Calculations on the gas-phase reaction Nb(OEt)5 + SiH4 → NbH(OEt)4 + SiH3(OEt) with ωB97M(2)//PBE0-D3(BJ) (remark: not checked against measurements) yield a reaction enthalpy at 298 K of 43.1 kJ/mol.
With PBE0-D3(BJ) on r2SCAN+rVV10 geometries, we obtain for one NO molecule in a-C:H with 36 at.% H (modeled as C₉₆H₅₄) (bottleneck of one simulation box, all-C ring of size 26, nearest atom of the unperturbed glass 1.38 Å from the center, minimum guest–host separation r(N···H) = 1.56 Å) (remark: not checked against measurements; the glass is a bond-switching model; the search can miss sites where the gas takes an electron or reacts; the barrier is only a lower bound for its path) a barrier to permeation (highest point of the easiest path through the glass, relative to the free gas) of 1.71 eV and a barrier to diffusion (highest point of the easiest path through the glass, relative to the lowest site) of 1.97 eV.